Calculated properties

When Al2 N3 Ti5 in #166 is calculated with r2SCAN, the density is 4.51 g/cm³, the energy above competing phases is 9 meV/atom, the cohesive energy is 5.92 eV/atom and the states at Fermi level is 0.53 per eV per atom.